Calculated properties

Task: estimate the r2SCAN+rVV10 result for an antiparallel bilayer of CdI2-type PbCl2 on InSe with its upper layer shifted 7/12 of the cell's long diagonal from AbbA AcB stacking (sites lettered from the bottom, anions in capitals, strained to a common lattice, AbbA BaC is at 1/3) (remark: not checked against measurements).
Answer: energy relative to AbbA BaC stacking 14.72 meV per unit cell, interlayer spacing between the facing atomic planes 3.088 Å and electrostatic potential step (vacuum above minus below) 66.6 mV

Task: estimate the HSE06 on r2SCAN geometries result for lanthanum interstitial in amorphous SiOCN with 11% hydrogen (mean over cells' lowest sites) (remark: not checked against measurements; the glass is a bond-switching model; charge or spin leaves the guest in some cells).
Answer: transition level above valence band (+1/0) 3.86 eV

Q: What does RPBE-D3//r2SCAN+rVV10 give for SnCl2 on α-cristobalite SiO2(101) with 4.9 single silanols per nm² (coverage 0.61 per nm², intact) (remark: the same calculation in r2SCAN+rVV10 missed its lab check)?
A: The adsorption energy (negative if bound) is -0.83 eV.

Task: estimate the HISS result for a Si dangling bond (backed by two Si and one O) with added Cl near the interface of HfO2 on Si(001) (0.6 Å into the Si from interface 2, the lower (001) face of Si against HfO2) (remark: one site in one model; shallow levels aren't counted; a lower structure may be missing).
Answer: stable charge across the gap of Si 0.00 e

Task: estimate the r2SCAN+rVV10 with HSE06 band edges result for Ti_{Ga} in gallium antimonide (GaSb) (remark: this method missed its lab check).
Answer: highest stable charge 1 e and lowest stable charge -1 e

Q: What does harmonic transition-state theory on RPBE//rev-vdW-DF2 give for the conversion of adsorbed MoCl2 and adsorbed hydrogen into adsorbed MoCl and adsorbed HCl on Mo(111) (remark: only an estimate, as no saddle converged; a reactant or product has no intact minimum)?
A: The log10 of the forward rate constant in s⁻¹ (200 °C, per site at unit coverages) is -20.0, the log10 of the forward rate constant in s⁻¹ (300 °C, per site at unit coverages) is -14.1 and the log10 of the forward rate constant in s⁻¹ (400 °C, per site at unit coverages) is -10.0.

Task: estimate the DD-RSH-CAM result for Ni_{i} in cubic boron arsenide (space group F-43m, cubic) (remark: a lower state may be missing; a further charge may be stable; this method missed its lab check).
Answer: highest stable charge 1 e and lowest stable charge 0.00 e

Q: What does RPBE//rev-vdW-DF2 give for Ta(C2H5)Br4* → TaBr4* + C2H5* on Al-terminated Al3Ta(110) (remark: the barrier may be too low, as DFT didn't follow the whole path)?
A: The activation barrier from the adsorbed reactant is 0.32 eV.

Task: estimate the B2GP-PLYP-D3(BJ)//ωB97X-D3(BJ) result for the gas-phase dissociation AuMe(CO) → AuMe + CO (remark: not checked against measurements).
Answer: bond dissociation energy at 0 K 1.49 eV

Task: estimate the PBEsol on rescaled r2SCAN geometries result for the interstitial O-O pair in copper dialuminide (CuAl2) (space group I4/mcm, tetragonal) (θ phase structure, 96-site supercell) (remark: not checked against measurements).
Answer: binding energy (of the most stable configuration found, positive if they attract) 0.394 eV

Q: What does r2SCAN on r2SCAN+rVV10 geometries give for a Hf atom (bonded to 4 Br, and to 2 N of the surface) of intact adsorbed HfBr4 on amorphous Si3N4 slab terminated by NH2 (4.3 nm⁻²) and NH (4.3 nm⁻²) (coverage 0.86 per nm²) (remark: one small patch, and a learned potential made the glass; the surface is metastable, as it has a lower form; at best metastable, as a reacted form is lower)?
A: The Bader charge of Hf (ground state) is 2.31 e.

Task: estimate the PBE0-D3(BJ)//ωB97X-D3(BJ) result for the gas-phase ion-pair formation e⁻ + C6H5Br → Ph⁺ + Br⁻ + e⁻ (parent molecule: bromobenzene) (remark: not checked against measurements).
Answer: thermochemical threshold energy at 0 K 8.47 eV